[r2SCAN+rVV10] monoclinic Sr₆Sb₂AsSe (P2₁/c, No. 14): average volume per atom = 36.7 Å3/atom